crystal	space group	system	method	result
rhombohedral CdPtF6	R-3	In_{Cd} center, 1 in 4	PBE	unit cell dimension a 5.364 Å; lattice constant c 14.64 Å; mean distance between the dopant and its 6 nearest neighbours 2.133 Å; relative change in mean atomic volume 1.638 %
tetragonal LaSi2NbO8	I-4m2	Ga_{Si} center (site 1 of 2), 1 in 8	PBEsol	unit cell dimension a 6.868 Å; lattice constant c 6.060 Å; mean distance between the dopant and its 4 nearest neighbours 1.819 Å; relative change in mean atomic volume 0.999 %
cubic ordered Al0.25In0.75P	P-43m	-	PBE	unit cell dimension a 5.832 Å
orthorhombic LaB4C2	Amm2	Zr_{La} center, 1 in 4	PBE	unit cell dimension a 3.924 Å; cell parameter along the b axis 5.975 Å; lattice constant c 5.703 Å; mean distance between the dopant and its 24 nearest neighbours 3.010 Å; relative change in mean atomic volume -1.051 %
monoclinic Pb3Sn2S4Se	Cm	Ga_{Sn} center (next to 3 S and 3 Se), 1 in 6	PBE	unit cell dimension a 7.289 Å; cell parameter along the b axis 4.215 Å; lattice constant c 17.43 Å; mean distance between the dopant and its 6 nearest neighbours 2.901 Å; relative change in mean atomic volume -1.469 %
SnGe	P63mc	Sb substituting for Ge, 25% Sb	PBE	unit cell dimension a 4.454 Å; lattice constant c 7.464 Å; mean distance between the dopant and its 4 nearest neighbours 2.902 Å; relative change in mean atomic volume 7.463 %
monoclinic ordered Cd0.5Zn0.5O	Cm	-	PBE	unit cell dimension a 11.39 Å; cell parameter along the b axis 3.415 Å; lattice constant c 6.029 Å; density 6.028 g/cc; average nearest-neighbour interatomic distance 2.053 Å; β angle of the conventional unit cell 99.71 degrees
SnGe5	P3m1	-	r2SCAN	unit cell dimension a 4.124 Å; lattice constant c 10.12 Å